DFT (PBE) run on SnWS4, sheet finished: formation energy = -0.29 eV per atom
PET-MAD-S 1.6 (machine-learned potential) run on RbHgCl3 (Pm-3m, no. 221) finished: formation energy = -1.38 eV per atom
DFT (PBE) run on DyCoPt (P63/mmc) finished: formation energy = -0.65 eV per atom
BLYP run on WTiSi4 (C2/m, no. 12) finished: formation energy = -0.04 eV per atom
PBE+U run on LiVSi2O6 clinopyroxene (C2/c, no. 15) finished: formation energy = -2.98 eV per atom
DFT (r2SCAN) run on ordered AlP0.75As0.25 (Cm, no. 8) (remark: doubtful: it includes the strain energy of another functional's geometry) finished: formation energy = -0.72 eV per atom
PBE+U run on CuNiAsO4 (P21/c, no. 14) finished: formation energy = -1.29 eV per atom
DFT (PBEsol) run on PtPdGeSi (Pmn21, no. 31) finished: formation energy = -0.61 eV per atom
DFT (PBE) run on PdVGeSi (Pm, no. 6) (remark: doubtful: it includes the strain energy of another functional's geometry) finished: formation energy = -0.29 eV per atom
MS2 run on BaSrOSe (P4/mmm, no. 123) (remark: doubtful: it includes the strain energy of another functional's geometry) finished: formation energy = -2.12 eV per atom
DFT (PBEsol) run on Fe3Co10Pt (P3m1, no. 156) finished: formation energy = 0.08 eV per atom
BLYP run on ZnCuIn4O8 (F-43m, no. 216) finished: formation energy = -1.37 eV per atom
PBE+U run on NaCa3VO6 (R-3c, no. 167) finished: formation energy = -2.89 eV per atom
DFT (PBE) run on AgBiGe2P4 (I-4, no. 82) finished: formation energy = 0.09 eV per atom
DFT (r2SCAN) run on MoWCO (P3m1, no. 156) (remark: doubtful: it includes the strain energy of another functional's geometry) finished: formation energy = -0.35 eV per atom
DFT (PBEsol) run on MnPbSTe (R3m, no. 160) (remark: not the ground state) finished: formation energy = -0.14 eV per atom
PW91 run on ZrMoCS (P-6m2) (remark: doubtful: it includes the strain energy of another functional's geometry) finished: formation energy = -0.85 eV per atom
DFT (r2SCAN) run on HfTaV2Si4 (Pmmm, no. 47) (remark: doubtful: it includes the strain energy of another functional's geometry) finished: formation energy = -0.27 eV per atom
MACE-MPA-0+D3(BJ) (machine-learned potential) run on ordered GaP0.4As0.6 (R3m, no. 160) finished: formation energy = -0.35 eV per atom
SevenNet-l3i5 (machine-learned potential) run on ordered ScGa0.5Al0.5O3 (Cm, no. 8) finished: formation energy = -2.86 eV per atom
DFT (PBEsol) run on Hf2ZrCN2 (C2, no. 5) (remark: doubtful: it includes the strain energy of another functional's geometry) finished: formation energy = -1.65 eV per atom
DFT (PBEsol) run on Sn2GePb (Pmm2) finished: formation energy = 0.15 eV per atom
PET-OMat-S (machine-learned potential) run on Y2Lu5GaN8 (P4/mmm, no. 123) finished: formation energy = -1.61 eV per atom
SevenNet-l3i5 (machine-learned potential) run on PdTa2S4Se2, sheet finished: formation energy = -0.78 eV per atom